DFT results

Task: estimate the rVV10 result for VSn4S6Se4 [P3m1].
Answer: enthalpy of formation -0.46 eV/atom